Simulation summary

When a neutral gallium vacancy (site 2 of 2) in BaGa4O7 (C2/c) (supercell of 24 atoms) is calculated with PBEsol, the total spin magnetic moment of the cell is 3 μ_B and the largest local magnetic moment (spin contribution) is 0.668 μ_B.
When a neutral Li vacancy in FrLiMgTe2 (I-4m2) (25-atom cell) is calculated with LDA (remark: doubtful), the total spin magnetic moment of the cell is 0.009 μ_B and the largest local magnetic moment (spin contribution) is 0.001 μ_B.
When a neutral Li vacancy in a sheet of LiZnCl3 (40-atom cell) is calculated with r2SCAN, the total spin magnetic moment of the cell is 1 μ_B and the largest local magnetic moment (spin contribution) is 0.186 μ_B.
When a neutral niobium vacancy (6-fold site) in LaLuNb2O8 (P2) (supercell of 24 atoms) is calculated with PBEsol, the total spin magnetic moment of the cell is 5 μ_B and the largest local magnetic moment (spin contribution) is 1.012 μ_B.
We ran PBEsol on a neutral oxygen vacancy (site 5 of 5) in Ca2NiTe4O10Cl2 (P-1) (supercell of 38 atoms) and found that its total spin magnetic moment of the cell is 4 μ_B and its largest local magnetic moment (spin contribution) is 1.481 μ_B.
We ran r2SCAN on titanium at the lead position in rock-salt PbTe (Fm-3m) (1/16 substitution) and found that its total spin magnetic moment of the cell is 2 μ_B and its largest local magnetic moment (spin contribution) is 1.818 μ_B.
When copper at the zinc position in CdZn2S2Te (Imm2) (Cu doping level: 25%) is calculated with DD-RSH-CAM (remark: doubtful), the total spin magnetic moment of the cell is 0.000 μ_B and the largest local magnetic moment (spin contribution) is 0.000 μ_B.
We ran PBEsol on a neutral zinc vacancy (site 1 of 2) in ordered Cd0.25Zn0.75Se (Pmm2) (supercell of 32 atoms) (remark: doubtful: the moment doesn't fit the electron count, so bands are partly filled on this k-mesh) and found that its total spin magnetic moment of the cell is 0.825 μ_B and its largest local magnetic moment (spin contribution) is 0.104 μ_B.